Crystal & Symmetry & System & Functional & Result \\
\hline
AgIn$_4$ & I4/mmm, No. 139 & - & DFT (PBEsol) & formation energy 0.00 eV per atom \\
(110)-oriented YScRuAg surface & P4mm, No. 99 & 4.7 Å film & PET-OMat-S (machine-learned potential) & surface energy 1.09 J/m² \\